[r²SCAN] Mo-site W in the (112)[11̄0] symmetric tilt GB of MoSi₂ (C11b), solute coverage of 1.22 nm⁻² (remark: not checked against measurements; the solute's site lies off the boundary plane): energy of segregation from the same kind of site in bulk MoSi₂ to the most stable site (negative if bound) = -0.02 eV